Formula, Space group, Case, observed, Method, Remark, Result
tetragonal ruthenia, P42/mnm, -, "a = 4.51, c = 3.11 Å (tetragonal)", r²SCAN, -, lattice constant a 4.480 Å; lattice constant c 3.107 Å
Ta2NbMoB4, Amm2, -, -, r²SCAN, -, lattice constant a 6.283 Å; lattice constant b 3.254 Å; lattice constant c 8.629 Å
SrCa4Ag2, P21/m, "(100) surface, 7.7 Å film", -, MS0, -, work function 3.0 eV
tetragonal NbSr2O4, I4/mmm, "(100) face, slab thickness = 8.0 Å", -, HSEsol, doubtful: it includes the strain energy of another functional's geometry, surface energy 1.0 J/m²